crystal	system	method	remark	shortest B-W distance [Å]	shortest B-B distance [Å]	Bader charge of the B solute [e]	expansion normal to the boundary, relative to the clean one [Å]
boron-containing Σ = 13 (431)[-111] symmetrical tilt boundary in body-centred cubic W	solute in interstitial positions, 3.91 per nm² of boundary area	DFT-r2SCAN	the solute changed the boundary's structure	2.30	2.74	-0.92	0.13